According to DFT (LDA), a neutral Mo vacancy in TaWMo2Se8 in P-6m2 (36-atom cell, from the pure elements) (remark: doubtful: it includes the strain energy of another functional's geometry) has a defect formation enthalpy ΔH_f of 5.39 eV. At the PBE+D3(BJ) level, a neutral H vacancy in Sr2MgH6 in P-3m1 (27-atom cell) shows a largest on-site spin moment of 0.036 Bohr magnetons.